Q: What does optB88-vdW give for WTi3N4 [Pmm2]?
A: The net magnetic moment μ is 0.21 μB/atom.